Computed values

CCSD(T)//ωB97X-D3(BJ) predicts that the gas-phase ion-pair formation e⁻ + SiPhCl3 → SiPhCl2⁺ + Cl⁻ + e⁻ (remark: not checked against measurements) has a thermochemical threshold at 0 K of 8.03 eV.
r2SCAN+rVV10 predicts that the band of the O-H stretch of weakly hydrogen-bonded OH bonded to Si (the lower in wavenumber of 2 such; 2 modes per cell) at the reacting site before the step O-H* + HfCp(NMe2)3 → O-Hf(C5H5)(NMe2)2* + HNMe2 on α-cristobalite SiO2(101) with 4.9 single silanols per nm² (1.6 nm² cell) has a bond length averaged over the stretching bonds of 0.968 Å, a Cartesian interatomic force constant along the bond of 47.1 eV/Å² and a hydrogen-bonded H···O separation of 2.30 Å.
HSE06 (relaxed in HSE06) predicts that oxygen vacancy in 3:1:1 amorphous In-Ga-Zn oxide (In:Ga:Zn cation ratio) (mean value over the sites) (remark: a learned potential made the glass; not checked against measurements; the RPA puts such levels lower in energy; some of its traps are shallow in r2SCAN, and may ionise in a larger cell; leaves out sites that trap nothing; at some sites another trap is over 1 eV lower) has an Ec − Et(+2/0), both charges kept at one site of -0.17 eV.
HSE06 on r2SCAN geometries gives a Zn atom (bonded to 4 O; 3.17 Å from the defect) at interstitial H (charge -1; as H on metal; nearest metals Zn at 1.9 Å, In at 1.9 Å, Zn at 2.2 Å, Zn at 2.5 Å and Zn at 3.2 Å) in amorphous oxide with a metal composition of In:Ga:Zn = 1:1:4 (remark: such values missed their lab check; a learned potential made the glass; usually not the lowest form at this charge; includes a lasting rearrangement of the glass; the sign means little, as η is near 1) a zinc-67 quadrupolar coupling C_Q of -15.6 MHz.
BEEF-vdW on rev-vdW-DF2 geometries gives an ordered monolayer of the phosphonic acid C4H11O3P (R-PO(OH)2 → RPO3H* + H*, R = butyl, H* on a surface anion) on bare tetragonal SrTiO3(001), TiO2-ended (remark: not checked against measurements; a small difference, which magnifies errors) a reaction energy per additional molecule as coverage goes from 2.20 to 3.30 nm⁻² (negative if favourable) of -2.8 eV.
r2SCAN+rVV10 gives the etch step (*NH)2(*O)SiF + HCl(g) → (*NH)2SiClF + *OH (HCl breaking the Si-O back bond) on a-Si2N2O slab carrying 1.7 NH2, 3.4 OH and 3.4 NH per nm² of surface (Si–F = 1.59 Å, Si–O = 1.64 Å and Si–N = 1.69/1.71 Å at the reacting Si before scission of its 1.64 Å bond, 1.18 nm² supercell) (remark: this method missed its lab check on barriers; a higher saddle may lie on the way; its edge-sharing tetrahedra may be unusually reactive; one patch of a glass that a learned potential made; one site of one small amorphous model; the surface is metastable, as it has a lower form) a TS energy relative to isolated reactants of 0.97 eV and a backward barrier of 1.16 eV.
DD-PBE0 on HSE06 geometries predicts that a Ni-for-Mg substitution in B1 magnesium monoxide (charge +1, spin 1/2, about D4h symmetry, nucleus: Ni with 6 O at 1.94 to 2.13 Å, part of the defect and with the most spin) (remark: not checked against measurements) has an eQV_zz/h for ⁶¹Ni of -43.0 MHz.
rev-vdW-DF2 predicts that HCO on the Al-terminated (100) surface of NiAl has a shortest C–Al bond length between adsorbate and surface of 2.04 Å, a shortest O–Al bond length between adsorbate and surface of 1.90 Å, a carbon–hydrogen bond length in the adsorbate of 1.10 Å and a carbon–oxygen bond length in the adsorbate of 1.54 Å.
HISS gives a defect pair of a Zr-for-Ga substitution and an O-site vacancy in β-gallium sesquioxide (occupying the Ga(6 O, mean 2.00 Å) and O(4 Ga, mean 2.01 Å) sites, net magnetization 1 μB in charge state +2 and 0 μB in charge state +1, metastable configuration in charge states +2 and +1) (remark: one charge is never the lowest (negative U); the pair isn't bound at some charges) a ΔQ (+2/+1) of 3.57 amu^½ Å and a largest atomic displacement between the +2 and +1 charge states of 0.33 Å.
ωB97X-D3(BJ) predicts that the TS for the homogeneous vapor-phase exchange of ligands that converts TiHCl3 and SiH4 into TiH2Cl2 and SiH3Cl (singlet PES) has a Ti-Cl distance (breaking bond) of 2.42 Å, a Mayer bond index of the breaking Ti···Cl bond of 0.58, a Si-H distance (breaking bond) of 1.67 Å, a Mayer bond index of the breaking Si···H bond of 0.48, an interatomic distance R(Ti-H) of the incipient bond of 1.78 Å and a Mayer bond order of the developing titanium–hydrogen bond of 0.43.
optB88-vdW//rev-vdW-DF2 gives the reaction Al(CH3)2Cl* → Al(CH3)2* + Cl* on Al/Co-terminated CoAl(110) precovered with 6.6 Cl per nm² (0.91 nm² cell) (remark: the same calculation in rev-vdW-DF2 missed its lab check on clean surfaces' barriers; the program warned about an electronic state; the layer rearranges into a higher form than its reference, and a lower one may exist; any barrier to entering the layer is left out; no saddle, and the path may rise further) a maximum energy along the proposed reaction path, relative to the gas-phase reactant of 0.12 eV.
r2SCAN+rVV10 with HSE06 band edges gives a Mo interstitial defect in triclinic Ge4SeS3 [#2] (ordered alloy, under the most favorable growth conditions for the defect, Δμ_Mo = -1.78 eV relative to the elemental phase) (remark: a lower state may be missing; an unsure finite-size correction; not checked against measurements) a defect formation energy at the valence band maximum (q = +4) of 2.11 eV.
r2SCAN gives iridium interstitial in amorphous La2Si2O7 (-1 charge state, Fermi level at the middle of the gap, averaged over supercells using the most stable site in each) (remark: not checked against measurements; a learned potential made the glass) an E_sol (ref. bulk Ir) of 3.85 eV and a solution energy referenced to the isolated Ir atom of -3.26 eV.
r2SCAN+rVV10 gives a surface Ru atom (bonded to 9 Ru, and to N of the adsorbate; 1.1 Å below the adsorbate-free surface's top heavy atom; one of 2 alike) beside intact adsorbed SiH2(NMe2)2 on Ru(0001)-(2×2) with 0.25 ML of O in hcp sites (surface coverage 0.99 nm⁻²) (remark: at best metastable, as a reacted form is lower; a bond of the surface opens) a minimum bond distance r_min(Ru–Ru) of 2.62 Å, a longest Ru–Ru bond of 2.76 Å and a d(Ru–N_ads) of 2.24 Å.
r2SCAN ΔSCF on r2SCAN+rVV10 geometries predicts that a Sn atom (in C6H18N3Sn; bonded to 3 N, and to 2 O of the surface) of the adsorbed product of the step Sn(NMe2)4 → Sn(NMe2)3* + NMe2* on clean (-111) face of HfO2 in the monoclinic phase (surface coverage 0.76 nm⁻²) (remark: its lab check passed, but had no case like this; its calibration, in a metal, may not carry over; the product may have lower forms) has a Sn 3d5/2 binding energy (referenced to the vacuum level of the adsorbate-free surface, calibrated to one measured line) of 492.10 eV.
HISS predicts that a defect pair of a Ga-for-Hf substitution and an O-site vacancy in HfZrO4 (hafnium zirconate) [#7] (O site, 2 Hf + 1 Zr neighbours at a mean 2.11 Å, net moment 1 μB at charge -2 and 0 μB at charge -3) (remark: it has rearranged away from the named sites; the host also self-traps holes; such values missed their lab check) has a vertical luminescence energy for valence-band hole capture, initial defect charge -3 of 5.00 eV.
r2SCAN+rVV10 predicts that an O atom (bonded to Mo, and to Cu of the surface) of intact adsorbed MoO2Cl2 on pristine copper (100) substrate (surface coverage 0.99 nm⁻²) (remark: at best metastable, as a reacted form is lower) has a bond distance R(O–Mo) of 1.73 Å, a r(O_ads–Cu_surf) of 1.99 Å and a z coordinate relative to the highest non-hydrogen atom of the slab without adsorbate of 2.1 Å.
optB88-vdW//rev-vdW-DF2 gives the reaction Ni(Me-amd)2* → Ni(CH3NC(CH3)NCH2)(Me-amd)* + H* on Ni/Si-terminated NiSi(111) precovered with 2.6 N(CH3)2 per nm² (1.54 nm² cell, Me-amd: N,N'-dimethylacetamidinate) (remark: the same calculation in rev-vdW-DF2 missed its lab check on clean surfaces' barriers; the surface itself rearranges; a bond is so stretched that an adsorbate may be little more than its pieces; the layer rearranges into a higher form than its reference, and a lower one may exist; only an estimate, as no saddle converged) an ETS − EIS, with the adsorbed reactant as initial state of 1.37 eV.
transition-state theory on r2SCAN+rVV10 predicts that the reaction Mg(C5H5)2(g) → MgC5H5* + C5H5* (dissociative adsorption; MgC5H5 goes to the N atom and C5H5 to the Ga atom) at two top atoms that face each other across a trough (bare Ga and bare N) on bare GaN(10-10) (in-plane supercell area 1.32 nm²) (remark: this method missed its lab check on barriers; a higher saddle may lie on the way; a lower path may exist; crowded by its periodic images; the saddle covers only a later part of the step) has a log10 of the rate coefficient in s⁻¹ for crossing the barrier from the path's starting point at 700 °C of 10.8, a log10 of the rate coefficient in s⁻¹ for crossing the barrier from the path's starting point at 900 °C of 11.2 and a log10 of the rate coefficient in s⁻¹ for crossing the barrier from the path's starting point at 1100 °C of 11.4.
ωB97M-V/SMD//B3LYP-D4 gives the aqueous cleavage of the Si-Si bond of SiH(SiH3)(OH)-SiH3 (a cluster model of silicon) by HF2⁻ with NH4⁺ (3 further explicit waters, etchant at 1 mol/L, its parts already together, associative path) (remark: this method missed its lab check) a complexation free energy at 25 °C (reactant complex minus separated reactants) of 23.1 kJ mol⁻¹, a ΔG‡(TS1) relative to separated reactants (Si–F formation + 2 H transfers, 25 °C) of 57.6 kJ mol⁻¹, a G(adduct intermediate) − G(separated reactants) at 25 °C of 36.1 kJ mol⁻¹, a Gibbs free energy of TS2 (Si–Si cleavage with 3 H transfers) relative to the separated reactants at 25 °C of 76.1 kJ mol⁻¹ and a G_rel of the product complex (25 °C, reference: infinitely separated reactants) of -104.3 kJ mol⁻¹.
harmonic transition-state theory on rev-vdW-DF2 predicts that the reaction (CH3)3CNH2* → CH3C(CH2)(CH3)NH2* + H* on Mo(110) precovered with 2.3 acac per nm² (1.75 nm² cell, acac: acetylacetonate) (remark: this method missed its lab check on clean surfaces' barriers; the layer has a lower arrangement that the search missed; any barrier to entering the layer is left out; may be too fast, as any rise to the separated fragments isn't counted) has a log10(reaction probability per collision from the gas) at 300 °C, site blocking by the layer ignored of -2.9.
PBE0-D3(BJ)//ωB97X-D3(BJ) gives the gas-phase ligand exchange IrCl(CO)3 + SiH2I2 → IrI(CO)3 + SiH2ClI (remark: not checked against measurements) a reaction enthalpy ΔHr (298 K) of -47.6 kJ mol⁻¹.
r2SCAN ΔSCF on r2SCAN+rVV10 geometries gives a Cl atom (bonded to In of the surface) of the adsorbed product of the step MoO2Cl2 → MoO2Cl* + Cl* on clean InAs(110) (surface coverage 0.64 nm⁻²) (remark: not checked against measurements; the product may have lower forms) an EB(Cl 2p3/2) − EB(Cl 2p3/2, Cl bonded to Mo in MoO2Cl2 gas) of -4.08 eV, a Cl 2p3/2 CLS in the initial-state approximation, relative to Cl bonded to Mo in isolated MoO2Cl2 molecules of -2.24 eV and a Cl 2p3/2 core-level shift minus its initial-state part, relative to Cl bonded to Mo in gas-phase MoO2Cl2 of -1.84 eV.
CCSD(T)//ωB97X-D3(BJ) predicts that the gas-phase dissociative ionization e⁻ + GaMe3(SMe2) → GaMe3 + Me2S⁺ + 2 e⁻ (remark: not checked against measurements) has a thermochemical threshold at 0 K of 9.23 eV.
HSE06 on r2SCAN geometries predicts that nitrogen replacing silicon at the carbon-core 90° Shockley partial basal dislocation in hexagonal SiC (carborundum) [#186] (4H polytype, Burgers vector 1/3⟨1-100⟩, line along ⟨11-20⟩, glide plane (0001), core structure: glide set, with the double-period reconstruction, one defect per 12.3 Å of line) (remark: the same calculation in r2SCAN missed its lab check in Si) has a dislocation binding energy for a Fermi level 0.49 eV above the valence band maximum, positive if attractive of 1.60 eV and a dislocation binding energy for a Fermi level 2.91 eV above the valence band maximum, positive if attractive of 1.97 eV.
HSE06 predicts that interstitially incorporated H close to where the SiO2 film meets the Si(001) substrate in model 2 (3.9 Å into the amorphous SiO2 from interface 1, bonded to 1 H at charge +1, bonded to 1 H at charge -1, Fermi level at the VBM of Si, against H2 molecules) (remark: one site in one model; its rebonding leaves an atom further out short of a bond; the defect moves or rebonds away from this site; not checked against measurements) has an E_form(q = +1) of -0.38 eV, an E_form(q = 0) of -0.15 eV and an E_form(q = -1) of 0.75 eV.
DD-PBE0 on HSE06 geometries predicts that a defect pair of a Ge-for-Al substitution and a Zr-for-Al substitution in alpha-aluminum(III) oxide (charge +1, spin 1/2, about C3 symmetry, nucleus: Zr with 6 O at 2.04 to 2.08 Å, part of the defect, 2.74 Å from the atom with the most spin) (remark: this charge is never the stable one) has an e²qQ/h (⁹¹Zr) of -23.2 MHz and a Voronoi atomic spin population ρ of 0.053 electrons.
r2SCAN on HSE06 geometries predicts that F on O's site next to F on O's site in cubic Y2O3 [Ia-3] (charge -1, spin 1/2, about C1 symmetry) has a sum of F atomic spin populations of 0.00 electrons, a sum of O atomic spin populations of 0.35 electrons and a sum of Y atomic spin populations of 0.65 electrons.
r2SCAN+rVV10 gives WCl5 adsorbed on the fluorinated m-ZrO2(-111) surface with a surface F density of 18.0 nm⁻² (molecular adsorption, coverage 0.75 nm⁻²) (remark: the surface is metastable, as it has a lower form; a bond of the surface opens) an adsorbate net charge from Bader analysis of 0.11 e, a vacuum level shift ΔE_vac due to adsorption of -0.34 eV and an adsorbate spin magnetic moment from Hirshfeld partitioning (absolute value) of 0.97 μB.
HISS gives near-interfacial O_i defect in an a-Al2O3/a-In3GaZn2O8 stack (a-Al2O3, 1.5 Å from interface 2, 2 O (q = +2) or 2 Al + 1 Ga (q = -2) neighbors, EF at a-In3GaZn2O8 VBM, chemical potential from the O2 molecule) (remark: one site in one model; its depth differs with its charge; not checked against measurements) an E_form(q = +1) of -0.42 eV.
r2SCAN+rVV10 gives the etch step (*Si)2(*SiCl)GeCl + HCl(g) → (*Si)(*SiCl)GeCl2 + *SiH (HCl breaking the Ge-Si back bond) on Cl-covered Si0.5Ge0.5(100) surface (2×1, 1 Cl on each dimer atom) (Ge center, neighbors before reaction Cl (2.16 Å), Si (2.40 Å), Si (2.41 Å) and Si (2.46 Å), scission of the 2.41 Å bond, 1.22 nm² cell) (remark: one random arrangement of the alloy) a ZPE correction to the activation energy from the adsorbed state of -0.09 eV, a transition-state ZPVE relative to that of the separated reactants of -0.06 eV, a zero-point energy correction to the adsorption energy prior to reaction of 0.02 eV and a ZPE correction to the reaction energy (separated reactants → product) of 0.06 eV.
RPBE on r2SCAN geometries gives Bi on Ta's site in TaN [P-6m2] (remark: not checked against measurements) a Bi impurity formation energy, referenced to bulk Bi and bulk Ta of 6.83 eV.